{"formula": "GdRhGa", "sg": "C2/m, #12", "xc": "PBEsol", "net spin moment [μB per atom]": 2.34}
{"formula": "CoGe2", "sg": "P42/mnm, #136", "case": "+1% biaxial strain in the (001) plane", "xc": "PBEsol", "volume [Å^3/atom]": 16.4}
{"formula": "brookite TiO2", "case": "+1.8% shear strain between [001] and [100]", "xc": "r2SCAN", "average distance from each atom to its closest neighbor [Å]": 1.889, "minimum first-shell distance around Ti [Å]": 1.868, "distance from titanium to the furthest atom in its first coordination sphere [Å]": 2.066}
{"formula": "CsFe2P2", "sg": "I4/mmm, #139", "case": "on the lattice of CsFe2As2", "xc": "r2SCAN", "D(E) averaged from about 0.2 eV below to about 0.2 eV above E_F [states/eV per atom]": 0.662, "DOS spin polarization near E_F [%]": -71.30}